Computed values

crystal  space group  system  functional  remark  result  experiment
tetragonal CrAl$_{3}$  I4/mmm  -1% uniaxial strain along [001]  SOGGA11  not the ground state  density of states within about 0.2 eV of the Fermi energy 0.612 states/eV per atom; spin polarisation in the vicinity of the Fermi level 28.48 %; largest atomic spin magnetic moment 1.785 μB  -
rhombohedral Mg$_{2}$In$_{3}$MnS$_{8}$  R$\bar{3}$m  at 1 GPa  CHGNet 0.3.0 (machine-learned potential)  -  volume per atom 21.8 Å3/atom  -
ZrNi2Al5  I4/mmm  -  r²SCAN  -  formation energy -0.64 eV atom⁻¹  -
RbInBiH  P3m1  -  r²SCAN  doubtful: the gap is so narrow that the bands may be inverted  directional harmonic mean hole mass ⟨1/m$_{h}$*⟩⁻¹ 0.058 m_e  -
orthorhombic C$_{5}$H$_{7}$Br$_{2}$N$_{5}$  Pnma  on the lattice of C5H7Cl2N5  HSE06+D3  -  calculated bandgap 3.58 eV  -
orthorhombic Y$_{2}$Cu$_{2}$Cd  Immm  -  PET-OMat-S (machine-learned potential)  -  lowest zone-center optical phonon frequency (negative if imaginary) 91.34 cm-1  -
monoclinic MnFeSi$_{2}$  P2$_{1}$  -  GGA-PBEsol  -  net magnetization 0.22 μB/atom  -
trigonal V$_{3}$S$_{2}$Te$_{4}$  P3m1  spins ferromagnetic  v2-sregTM  -  density of states within about 0.4 eV of the Fermi energy 0.654 states/eV per atom; spin polarisation in the vicinity of the Fermi level 1.57 %; largest atomic spin magnetic moment 1.142 μB  -
BaSrRhGe  R3m  -3% biaxial strain in the (0001) plane, other dimensions held  optB88-vdW  -  density of states within about 0.2 eV of the Fermi energy 0.986 states/eV per atom  -
tetragonal TaIr$_{8}$  I4/mmm  -  SG4  -  volume per atom 14.4 Å3/atom  -
KSbF6  R-3  -  N12  doubtful  directional harmonic mean hole mass ⟨1/m$_{h}$*⟩⁻¹ 6.083 m_e  -
VAl4  Im-3m  -  SCAN  doubtful  density of states within about 0.2 eV of the Fermi energy 0.582 states/eV per atom  -
Ga2Al4P3As3  Cm  -  N12  doubtful: it includes the strain energy of another functional's geometry  formation energy -0.40 eV atom⁻¹  -
Pb2TiSnO6  Pmm2  -  B3LYP+SOC  -  calculated bandgap 3.72 eV  -
trigonal Hf$_{2}$SnS$_{4}$Te$_{2}$  P3m1  -0.8% biaxial strain in the (0001) plane  LDA  -  density of states within about 0.2 eV of the Fermi energy 0.275 states/eV per atom  -
monoclinic CaSb$_{4}$  P2$_{1}$/c  -  HSEsol  -  effective mass of electrons 0.40 m_e  -
monoclinic La$_{2}$Ni$_{2}$Au$_{3}$  C2/m  -  r²SCAN  -  formation energy -0.60 eV atom⁻¹  -
trigonal nickel gold telluride (Ni2AuTe6)  #162  -  LDA  -  density of states within about 0.2 eV of the Fermi energy 0.513 states/eV per atom  -
BiOF  R-3m  -  HSE06+D3  -  calculated direct gap E$_{g}$,dir 4.502 eV  BiOF (P4/nmm): band gap = 3.6 eV (direct)
monoclinic ordered CdS$_{0.25}$Se$_{0.75}$  C2/m  -  r²SCAN  -  formation energy -0.66 eV atom⁻¹  -
TiInBr6  R-3  -  PBEsol+DMFT  -  maximum long-time d-shell magnetic moment in the paramagnetic phase 0.519 μB; maximum short-time (τ = 0) d-shell moment 1.470 μB; QP mass enhancement 1.568  -
FeCo2B  Pnma  -  SOGGA  doubtful: it includes the strain energy of another functional's geometry  formation energy -0.27 eV atom⁻¹  -
4H-SiC  -  started as P63mc  HSE06  -  calculated bandgap 3.14 eV  band gap = 3.2 eV (4H, indirect)
tetragonal FeCl$_{4}$  I$\bar{4}$2m  -  HSE06+D3(BJ)  -  largest atomic spin magnetic moment 3.742 μB  -
TlLuTe2  P63/mmc  -  BEEF-vdW  without LO-TO splitting  highest Γ-point phonon frequency 150 cm-1  -
orthorhombic V$_{5}$B$_{6}$  Cmmm  -1.2% biaxial strain in the (001) plane  PET-OMAD-S (machine-learned potential)  -  E(ε) − E(0) 4.787 meV per atom; avg. in-plane stress (+ = tension) -7.276 GPa  -
monoclinic Ba$_{2}$AcLaO$_{4}$I$_{2}$  Cm  -  MACE-MPA-0 (machine-learned potential)  -  formation energy -2.94 eV atom⁻¹  -
rhombohedral BaBi$_{2}$Al$_{2}$O$_{7}$  R32  -3% uniaxial strain along [0001], other dimensions held  HSE06  -  nearest-neighbor distance averaged over all atoms 1.881 Å; d$_{min}$(Al–first shell) 1.726 Å; distance from aluminum to the furthest atom in its first coordination sphere 1.760 Å  -
rhombohedral Cd$_{4}$SnS$_{5}$  R$\bar{3}$m  -  PET-OMat-S (machine-learned potential)  -  formation energy -0.49 eV atom⁻¹  -
cubic MoPt$_{3}$  Pm$\bar{3}$m  +1.5% biaxial strain in the (001) plane, other dimensions held  PBEsol+DMFT  -  maximum long-time d-shell magnetic moment in the paramagnetic phase 0.849 μB; maximum short-time (τ = 0) d-shell moment 2.004 μB; QP mass enhancement 1.415  -
hexagonal RbTlSc$_{2}$S$_{4}$  P$\bar{6}$m2  -  HSE06  -  calculated direct gap E$_{g}$,dir 3.231 eV; modulus of rigidity (Hill average) 30.91 GPa; Hill Young's modulus E$_{H}$ 77.51 GPa; elastic stiffness c11 95.97 GPa; elastic stiffness c12 31.66 GPa; elastic stiffness c13 28.36 GPa  -
rhombohedral Sr$_{2}$TiPbO$_{6}$  R$\bar{3}$  -  SevenNet-0 (machine-learned potential)  -  formation energy -2.43 eV atom⁻¹  -